Simulation summary

When a free-standing 4.91 nm thick (110) film of Mo (Im-3m) (22 atomic layers) is calculated with r2SCAN (remark: this method missed its lab check on elements' work functions), the WF is 4.60 eV.
We ran r²SCAN+rVV10 on initially bare Rh(100), after adsorbing 10.5 I per nm² (1.15 nm² cell) (remark: a rebuilt layer, which a real surface needn't reach; its electronic state is in doubt; r2SCAN+rVV10's magnetism here may be an artefact; this method missed its lab check on level shifts) and found that its work function (WF) is 5.70 eV and its ΔWF vs. unmodified surface is 0.50 eV.
We ran r2SCAN on a free-standing 0.45 nm thick (001) film of Cu3Al (Pmmn) (with the a axis shorter than b, 4 atomic layers, both faces Al/Cu-terminated and cut 0.77 Å above the next Cu layer) (remark: this method missed its lab check on elements' work functions) and found that its WF is 4.66 eV.
When a suspended (100)-oriented film, 1.03 nm in thickness, of ditantalum silicide (Ta₂Si) (I4/mcm) (10 atomic layers, symmetric Si termination) is calculated with RPBE on rescaled r²SCAN geometries (remark: this method missed its lab check on elements' work functions), the WF is 4.43 eV.
When a free-standing 0.79 nm thick (0001) film of Co (P63/mmc) (4 atomic layers, with 9.6 F atoms/nm² adsorbed in an ordered layer on the top face) is calculated with PBEsol (remark: this method missed its lab check on elements' work functions), the (Φ_top + Φ_bottom)/2 is 5.53 eV.
We ran PBEsol on rescaled r²SCAN geometries on a free-standing [001] NW (diameter 0.95 nm) of titanium disilicide (TiSi₂) (Cmcm) (18 atoms/cell, cell formula Ti₆Si₁₂) (remark: this method missed its lab check on elements' work functions) and found that its WF is 4.27 eV.
When a free-standing [100] NW (diameter 0.59 nm) of zirconium disilicide (ZrSi₂) (Cmcm) (6 atoms/cell, cell formula Zr₂Si₄) is calculated with RPBE on rescaled r²SCAN geometries (remark: this method missed its lab check on elements' work functions), the WF is 3.70 eV.
When palladium (111) surface, bare before adsorption, with 11.4 × 10¹⁴ F atoms/cm² adsorbed (surface area of 0.79 nm² per cell) is calculated with RPBE//r²SCAN+rVV10 (remark: a rebuilt layer, which a real surface needn't reach; its electronic state is in doubt; r2SCAN+rVV10 missed its lab check on level shifts; r2SCAN+rVV10's magnetism here may be an artefact), the work function (WF) is 6.38 eV and the ΔWF vs. unmodified surface is 1.36 eV.
When O-precovered W(110) (θ_O = 0.5 ML, 2×1, threefold hollows) after F adsorption to a coverage of 3.5 nm⁻² (surface area of 1.13 nm² per cell) is calculated with RPBE//r²SCAN+rVV10 (remark: r2SCAN+rVV10 missed its lab check on level shifts), the work function (WF) is 5.19 eV and the ΔWF vs. unmodified surface is 0.34 eV.
We ran RPBE on rescaled r²SCAN geometries on a suspended (101̄0)-oriented film, 1.78 nm in thickness, of titanium (Ti) (P6₃/mmc) (atomic layers: 14, termination: Ti (both surfaces), as-cut outer layer spacing: 0.85 Å) (remark: this method missed its lab check on elements' work functions) and found that its WF is 3.75 eV.
We ran r²SCAN+rVV10 on gold (100) surface, bare before adsorption, with 8.9 × 10¹⁴ F atoms/cm² adsorbed (surface area of 1.34 nm² per cell) (remark: a rebuilt layer, which a real surface needn't reach; this method missed its lab check on level shifts) and found that its work function (WF) is 6.74 eV and its ΔWF vs. unmodified surface is 1.62 eV.
We ran rev-vdW-DF2//r²SCAN+rVV10 on initially bare RuAl(110), after adsorbing 4.0 O per nm² (1.00 nm² cell) (remark: a rebuilt layer, which a real surface needn't reach; r2SCAN+rVV10 missed its lab check on level shifts; r2SCAN+rVV10's magnetism here may be an artefact) and found that its work function (WF) is 4.82 eV and its ΔWF vs. unmodified surface is -0.11 eV.